Within r2SCAN, Ti2Ni2Ag in P4/mbm is found to have a nearest-neighbour Ti–Ni distance of 2.50 Å and a nearest-neighbour Ni–Ag distance of 2.73 Å.
KLi3GeO4 in P-1 was studied in r2SCAN, where its nearest-neighbour Ge–O distance equals 1.76 Å, its nearest-neighbour Li–O distance equals 1.90 Å and its nearest-neighbour K–O distance equals 2.69 Å.
Cu2FeTi3(PO4)6 in P1 was studied in r2SCAN+U, where its nearest-neighbour P–O distance equals 1.51 Å, its nearest-neighbour Ti–O distance equals 1.86 Å, its nearest-neighbour Fe–O distance equals 1.92 Å and its nearest-neighbour Cu–O distance equals 1.95 Å.
Within r2SCAN, Ra2CmSbO6 in Fm-3m is found to have a nearest-neighbour Sb–O distance of 2.01 Å, a Cm–O nearest-neighbor distance of 2.32 Å and a nearest-neighbour Ra–O distance of 3.06 Å.
Mg8CuGa2 in C2/m was studied in r2SCAN, where its nearest-neighbour Mg–Cu distance equals 2.68 Å and its nearest-neighbour Mg–Ga distance equals 2.78 Å.
Within r2SCAN+rVV10, Cs2Pd2NpTe4 in C2/m is found to have a nearest-neighbour Pd–Te distance of 2.65 Å, a nearest-neighbour Np–Te distance of 3.07 Å and a nearest-neighbour Cs–Te distance of 3.74 Å.
Within r2SCAN, Au4ZnBi in P4/mmm is found to have a nearest-neighbour Au–Zn distance of 2.73 Å, a shortest Au–Au distance of 2.85 Å and a nearest-neighbour Au–Bi distance of 3.17 Å.
CrP4 in C2/m was studied in r2SCAN, where its shortest P–P distance equals 2.18 Å and its nearest-neighbour Cr–P distance equals 2.34 Å.
Within r2SCAN, NiPtZn6 in Fmmm is found to have a shortest Zn–Zn distance of 2.57 Å, a nearest-neighbour Ni–Zn distance of 2.61 Å and a nearest-neighbour Pt–Zn distance of 2.63 Å.
Sr3Ce2ThBi6 in C2/m was studied in r2SCAN+rVV10, where its nearest-neighbour Ce–Bi distance equals 3.22 Å, its nearest-neighbour Th–Bi distance equals 3.23 Å and its nearest-neighbour Sr–Bi distance equals 3.39 Å.
C-type RhP3O9 in Cc was studied in r2SCAN, where its nearest-neighbour P–O distance equals 1.48 Å and its nearest-neighbour Rh–O distance equals 1.99 Å.
MgVRhIr in P4mm was studied in r2SCAN, where its nearest-neighbour V–Ir distance equals 2.58 Å, its nearest-neighbour V–Rh distance equals 2.59 Å and its nearest-neighbour Mg–Rh distance equals 2.73 Å.